[MACE-MPA-0 (machine-learned potential)] TiPtAu [No. 129] (remark: without LO-TO splitting): highest zone-center phonon frequency = 223 cm-1
[PET-MAD-S 1.6+D3(BJ) (machine-learned potential)] MgCd₄S₂Se₃ [No. 160] (remark: without LO-TO splitting): highest zone-center phonon frequency = 332 cm-1
[HSE06] Mg₂Zn₃Se₃Te₂ [No. 160] (remark: without LO-TO splitting): highest zone-center phonon frequency = 318 cm-1
[r2SCAN] orthorhombic CsPbBr₃, uniaxial [100] strain of +2.4%, laterally clamped (remark: without LO-TO splitting): highest zone-center phonon frequency = 146 cm-1